Q: What does HSE give for melt-quenched amorphous Al<sub>0.64</sub>Si<sub>0.36</sub>O<sub>1.46</sub>N<sub>0.14</sub> (remark: a learned potential made the glass)?
A: The calculated band gap E<sub>g</sub> including band-tail states is 4.880 eV.

Task: estimate the HSE result for amorphous Si51Ta32Al17 oxide (remark: a learned potential made the glass).
Answer: calculated band gap E<sub>g</sub> including band-tail states 5.005 eV

Task: estimate the r²SCAN result for melt-quenched amorphous SiO<sub>2</sub>-MgO-Al<sub>2</sub>O<sub>3</sub> (20.9 mol% MgO and 4.7 mol% Al<sub>2</sub>O<sub>3</sub>, balance SiO<sub>2</sub>) (remark: a learned potential made the glass).
Answer: calculated band gap E<sub>g</sub> including band-tail states 4.432 eV

Q: What does r²SCAN give for melt-quenched amorphous La<sub>0.51</sub>Si<sub>0.36</sub>Al<sub>0.13</sub>O<sub>1.22</sub>N<sub>0.31</sub> (remark: a learned potential made the glass)?
A: The calculated band gap E<sub>g</sub> including band-tail states is 3.373 eV.

Q: What does HSE give for melt-quenched amorphous La<sub>0.1818</sub>Hf<sub>0.1818</sub>O<sub>0.6364</sub> (remark: a learned potential made the glass)?
A: The calculated E<sub>g</sub> including band tails is 5.33 eV.

Task: estimate the r²SCAN result for amorphous Si90La10 oxide (remark: a learned potential made the glass).
Answer: calculated band gap E<sub>g</sub> including band-tail states 4.692 eV

Task: estimate the HSE result for melt-quenched amorphous Ta<sub>2</sub>O<sub>5</sub>-doped SiO<sub>2</sub> (22.7 mol% Ta<sub>2</sub>O<sub>5</sub>) (remark: a learned potential made the glass).
Answer: calculated band gap E<sub>g</sub> including band-tail states 4.984 eV

Task: estimate the r²SCAN result for amorphous Si62Sr26Al12 oxide (remark: a learned potential made the glass).
Answer: calculated band gap E<sub>g</sub> including band-tail states 4.313 eV

Task: estimate the r²SCAN result for melt-quenched amorphous Ta<sub>2</sub>O<sub>5</sub>/Y<sub>2</sub>O<sub>3</sub>-doped SiO<sub>2</sub> (18.4 mol% Ta<sub>2</sub>O<sub>5</sub> and 4.3 mol% Y<sub>2</sub>O<sub>3</sub>) (remark: a learned potential made the glass).
Answer: calculated band gap E<sub>g</sub> including band-tail states 3.856 eV

Task: estimate the HSE result for melt-quenched amorphous MgO-SiO<sub>2</sub>-Al<sub>2</sub>O<sub>3</sub> (39.2 mol% SiO<sub>2</sub> and 3.1 mol% Al<sub>2</sub>O<sub>3</sub>, balance MgO) (remark: a learned potential made the glass).
Answer: calculated band gap E<sub>g</sub> including band-tail states 5.166 eV

Q: What does HSE give for amorphous Si51La39Ti10 oxide (remark: a learned potential made the glass)?
A: The calculated band gap E<sub>g</sub> including band-tail states is 4.927 eV.

Q: What does HSE give for melt-quenched amorphous La<sub>2</sub>O<sub>3</sub>-doped SiO<sub>2</sub> (10.5 mol% La<sub>2</sub>O<sub>3</sub>) (remark: a learned potential made the glass)?
A: The calculated band gap E<sub>g</sub> including band-tail states is 5.842 eV.

Task: estimate the HSE result for amorphous Si40Y40La20 oxynitride with 19% N (remark: a learned potential made the glass).
Answer: calculated band gap E<sub>g</sub> including band-tail states 4.384 eV

Q: What does HSE give for melt-quenched amorphous Si<sub>0.72</sub>Sc<sub>0.15</sub>Ti<sub>0.07</sub>Ta<sub>0.06</sub>O<sub>1.04</sub>N<sub>0.61</sub> (remark: a learned potential made the glass)?
A: The calculated band gap E<sub>g</sub> including band-tail states is 3.348 eV.

Task: estimate the r²SCAN result for melt-quenched amorphous SiO<sub>2</sub>-La<sub>2</sub>O<sub>3</sub>-Al<sub>2</sub>O<sub>3</sub>-MgO (21.6 mol% MgO, 18.9 mol% La<sub>2</sub>O<sub>3</sub> and 16.2 mol% Al<sub>2</sub>O<sub>3</sub>, balance SiO<sub>2</sub>) (remark: a learned potential made the glass).
Answer: calculated band gap E<sub>g</sub> including band-tail states 4.499 eV

Q: What does HSE give for melt-quenched amorphous Al<sub>2</sub>O<sub>3</sub>-Y<sub>2</sub>O<sub>3</sub>-SiO<sub>2</sub> (33 mol% Y<sub>2</sub>O<sub>3</sub> and 11.3 mol% SiO<sub>2</sub>, balance Al<sub>2</sub>O<sub>3</sub>) (remark: a learned potential made the glass)?
A: The calculated band gap E<sub>g</sub> including band-tail states is 5.257 eV.

Task: estimate the r²SCAN result for amorphous Si59Y34Al7 oxide (remark: a learned potential made the glass).
Answer: calculated band gap E<sub>g</sub> including band-tail states 4.762 eV

Task: estimate the HSE result for melt-quenched amorphous Al<sub>2</sub>O<sub>3</sub>-doped SiO<sub>2</sub> (19.8 mol% Al<sub>2</sub>O<sub>3</sub>) (remark: a learned potential made the glass).
Answer: calculated band gap E<sub>g</sub> including band-tail states 5.976 eV

Task: estimate the r²SCAN result for melt-quenched amorphous Si<sub>0.51</sub>La<sub>0.49</sub>O<sub>1.41</sub>N<sub>0.23</sub> (remark: a learned potential made the glass).
Answer: calculated band gap E<sub>g</sub> including band-tail states 3.613 eV

Q: What does HSE give for amorphous Al66Ta14Si13Sc7 oxide (remark: a learned potential made the glass)?
A: The calculated band gap E<sub>g</sub> including band-tail states is 5.234 eV.

Q: What does r²SCAN give for melt-quenched amorphous Al<sub>0.55</sub>Si<sub>0.45</sub>O<sub>1.28</sub>N<sub>0.3</sub> (remark: a learned potential made the glass)?
A: The calculated band gap E<sub>g</sub> including band-tail states is 3.731 eV.

Q: What does HSE give for melt-quenched amorphous Si<sub>0.9</sub>Ta<sub>0.1</sub>O<sub>1.02</sub>N<sub>0.68</sub> (remark: a learned potential made the glass)?
A: The calculated band gap E<sub>g</sub> including band-tail states is 3.349 eV.

Task: estimate the HSE result for melt-quenched amorphous SiO<sub>2</sub>-Al<sub>2</sub>O<sub>3</sub>-Sc<sub>2</sub>O<sub>3</sub> (24.3 mol% Al<sub>2</sub>O<sub>3</sub> and 7.2 mol% Sc<sub>2</sub>O<sub>3</sub>, balance SiO<sub>2</sub>) (remark: a learned potential made the glass).
Answer: calculated band gap E<sub>g</sub> including band-tail states 5.357 eV

Q: What does r²SCAN give for melt-quenched amorphous La<sub>2</sub>O<sub>3</sub>/Y<sub>2</sub>O<sub>3</sub>/Sc<sub>2</sub>O<sub>3</sub>-doped SiO<sub>2</sub> (7.7 mol% La<sub>2</sub>O<sub>3</sub>, 7.1 mol% Y<sub>2</sub>O<sub>3</sub> and 3.6 mol% Sc<sub>2</sub>O<sub>3</sub>) (remark: a learned potential made the glass)?
A: The calculated band gap E<sub>g</sub> including band-tail states is 4.389 eV.